Simulation summary

HSE06 hybrid DFT gives GaMn4C2As (11-20) [P-6m2] (slab thickness = 4.4 Å) (remark: doubtful: it includes the strain energy of another functional's geometry) a surface energy of 1.3 J m-2.
r2SCAN meta-GGA gives InAu2Zr2 [P4_2/mnm] a bulk modulus B of 136 GPa.
r2SCAN meta-GGA gives Cr4V3 [R3m] a density of states within about 0.2 eV of the Fermi energy of 0.692 states/eV per atom.
r2SCAN meta-GGA gives Au3Ca2Sr (101) [P4/mmm] (slab thickness = 6.9 Å) a surface energy of 0.8 J m-2.
DFT (PBEsol) predicts that AgRuZrSc (110) [P4mm] (slab thickness = 9.0 Å) has a surface energy of 1.6 J m-2.
r2SCAN meta-GGA predicts that magnesium on the silicon site in hafnium(IV) silicate (HfSiO4) [I4_1/amd] (1/6 substitution) has a length of lattice vector a of 6.573 angstrom, a c-axis lattice parameter of 6.104 angstrom, a ⟨d⟩ from the doped site to its 4 NNs of 1.839 angstrom and a volume change per atom of 2.856 %.
optB88-vdW gives a neutral fluorine interstitial in Na2KP [Pmmn] (relative to the pure elements, supercell of 32 atoms) (remark: doubtful: it includes the strain energy of another functional's geometry) a formation energy of -4.7 eV.
MS-PBEl gives phosphorus on the nitrogen site in ULi2N2 [P-3m1] (1/18 substitution) a density of states within about 0.4 eV of the Fermi energy of 0.785 states/eV per atom, a spin polarization near the Fermi level of 75.98 %, a total spin moment per cell of 17.95 μ_B and a largest local magnetic moment (spin contribution) of 1.966 μ_B.
HSE12s gives In5AsSb4 (11-20) [R-3m] (slab thickness = 8.4 Å) a vacuum work function of 4.7 eV.
r²SCAN+SOC predicts that the (311) surface of BaSr [Fd-3m] (11.5 Å film) has a surface energy of 0.4 J m-2.
DFT (PBEsol) predicts that Cu3Sc3Se4S2 [Cm] has a mean atomic volume of 19 Å3/atom.
HSE06 hybrid DFT gives a film, in (100) orientation, of CuPd2Ca2 (thickness ≈ 7 Å, indices referred to the ordered cell, Mg substituted for the outermost Ca) a density of states within about 0.2 eV of the Fermi energy of 0.326 states/eV per atom.
r²SCAN+SOC predicts that AuNi11SrB6 [Cm] has a density of states within about 0.4 eV of the Fermi energy of 0.473 states/eV per atom.
DFT (PBEsol) predicts that Rb2HOBr (010) [P2_1/m] (slab thickness = 6.6 Å) has a valence band maximum below the vacuum level of 4.4 eV.
r2SCAN meta-GGA gives a neutral strontium antisite on the indium site in Bi2InSr [P4/mmm] (32-atom supercell) a mean outward NN displacement Δr around the defect of 0.040 angstrom and a displacement d_max of the most displaced host atom of 0.181 angstrom.
HSE06 hybrid DFT gives a neutral zinc monovacancy in BiZn2Au10 [P-1] (26-atom supercell) a density of states within about 0.4 eV of the Fermi energy of 0.301 states/eV per atom.
HSE06+D3(BJ) gives TaTi3S2Te5Se [Pm] a calculated band-gap energy of 0.0 eV.
r2SCAN meta-GGA predicts that zinc on the aluminum site (next to 4 Rh and 4 Ru) in Al4RhRu3 [P4/mmm] (1/16 substitution) has a ΔE_sub of 1.6 eV.
SOGGA gives RhCuTi3Zr3Hf4 [R3m] (remark: doubtful: the cell and its end members may not have kept one structure) an energy relative to the composition-weighted average of Hf4Zr3Ti3Rh2 and Hf4Zr3Ti3Cu2 in their R-3m forms of -4.248 meV atom⁻¹.
HSE06 hybrid DFT predicts that a neutral niobium monovacancy (site 1 of 3) in Mo5Nb3CN7 [Pm] (32-atom supercell) has a density of states within about 0.4 eV of the Fermi energy of 0.240 states/eV per atom.
r2SCAN meta-GGA predicts that Ti4Rh8NiPd3 [I4/mmm] has a density of states within about 0.4 eV of the Fermi energy of 0.825 states/eV per atom and an energy relative to the composition-weighted average of TiRh2Ni and TiRh2Pd in their P4/mmm forms of 3.150 meV atom⁻¹.
HSE06 hybrid DFT predicts that a neutral helium interstitial in α-uranyl oxide [P-3m1] (supercell of 36 atoms, under oxygen-rich conditions) (remark: doubtful: it includes the strain energy of another functional's geometry) has a formation energy of 0.9 eV.
DFT (PBEsol) predicts that the (110) surface of PbBiO2Cl [Cmcm] (10.2 Å film) has a surface energy of 0.4 J m-2.
LC-ωPBE predicts that TlHg2AgS4 [I-42m] (remark: doubtful) has a calculated widest DOS gap near the Fermi level EF of 4.827 eV and a calculated energy gap between occupied and unoccupied states of 4.827 eV.
PET-OMat-S (machine-learned potential) predicts that a neutral Si vacancy (site 4 of 8) in Hf2TiNbSi8 [Pm] (24-atom cell, from the pure elements) has a formation energy of 1.3 eV.
PET-MAD-S 1.6 (machine-learned potential) gives tellurium on the phosphorus site (next to 4 Al) in Al3In2P2As3 [Cm] (1/6 substitution) a ΔE_sub of 0.4 eV.
r2SCAN meta-GGA gives copper on the platinum site (4-fold site) in PdPt3Y2Ge4 [C222] (1/9 substitution) a ΔE_sub of 1.0 eV.
optB88-vdW predicts that Mg2SrO3 (100) [Immm] (slab thickness = 10.0 Å) (remark: doubtful: it includes the strain energy of another functional's geometry) has a surface energy of 1.7 J m-2.
HSE06 hybrid DFT predicts that Hf2TiMo9 [Immm] has a mean atomic volume of 16 Å3/atom.
HSE06 hybrid DFT gives PtTe [P4_2/mmc] a calculated band-gap energy of 0.0 eV. In experiments on PtTe (orthorhombic), the band gap is 0 eV (a metal, no gap).
PET-MAD-S 1.6 (machine-learned potential) gives Sc4Sb2PS [Cmmm] a mean atomic volume of 22 Å3/atom.
r2SCAN meta-GGA predicts that Ru3Nb2 [I4/mmm] has a length of lattice vector a of 3.181 angstrom, a c-axis lattice parameter of 15.46 angstrom, a calculated density of 10.38 g/cc, an average nearest-neighbor distance of 2.628 angstrom and an average distance from Nb to its 8 nearest neighbors of 2.688 angstrom.